Pt2GeSi in Pmc21
functional: DFT-r2SCAN
near-Fermi-level density of states (DOS, window half-width ≈ 0.4 eV): 0.238 states/eV per atom

ZrTiSe4 in P-3m1, 2 + 2 superlattice
functional: PBE+D3(BJ)
near-Fermi-level density of states (DOS, window half-width ≈ 0.4 eV): 0.274 states/eV per atom

MoW3 in R-3m
functional: DFT-r2SCAN
near-Fermi-level density of states (DOS, window half-width ≈ 0.4 eV): 0.459 states/eV per atom

fluorite-type CoSi2 in Fm-3m
functional: DFT (LDA)
near-Fermi-level density of states (DOS, window half-width ≈ 0.4 eV): 0.342 states/eV per atom